Calculated properties

At the DFT (r2SCAN) level, an O atom (bonded to 2 Ga and 1 Zn; 3.42 Å from the defect) at interstitial H (charge -1; as a hydroxyl; nearest metals Ga at 2.3 Å, Zn at 2.6 Å, In at 2.8 Å, In at 2.8 Å and Zn at 2.9 Å) in amorphous InGaZnO4 of low density (5.53 g/cm³) (remark: not checked against measurements; a learned potential made the glass; it may ionize in a larger cell; metals trap two of the electrons, and in HSE06 such forms are almost never as stable as charge +1; includes a lasting rearrangement of the glass; without the cell's charged background, about 0.2 eV higher per unit of positive charge; with the core hole its sign may differ) shows an O 1s binding energy shift in the initial-state approximation, relative to the O mean in the pristine film of 0.43 eV and an O 1s BE shift (initial state only, same atom, defective minus pristine) of 0.20 eV.